First-principles data

When the reactant complex of the gas-phase reaction Ru(acac)2(CO) + cyclo[NHSiH2NHSiH2] → RuH(cyclo[NSiH2NHSiH2])(acac)2(CO) (singlet; second reactant: a molecular model of a silazane ring of two Si; surface modeled: silicon nitride; acac: acetylacetonate) is calculated with ωB97X-D3(BJ), the distance between the H and N atoms whose bond is broken in the reaction is 1.01 Å, the Mayer bond order (MBO) of the H–N bond cleaved during the reaction is 0.90, the Ru–H separation for the bond created by the reaction is 2.54 Å, the MBO(Ru–H) for the bond formed during the reaction is 0.05, the Ru–N separation for the bond created by the reaction is 2.14 Å and the MBO(Ru–N) for the bond formed during the reaction is 0.45. When intermediate 2 of the SiF3-NHSiH3 + H3PO4 reaction (Si–N cleavage, aqueous, silicon nitride cluster model) (no further explicit waters, etchant at 1 mol/L, associative path; at this point: adduct) is calculated with ωB97M-V/SMD//B3LYP-D4, the WBI(Si–N_leaving) is 0.47, the IAO atomic charge at the Si centre is 2.03 e, the IAO charge q(N) of the leaving atom is -0.95 e and the Wiberg bond order (WBO) of the new silicon–oxygen bond is 0.62.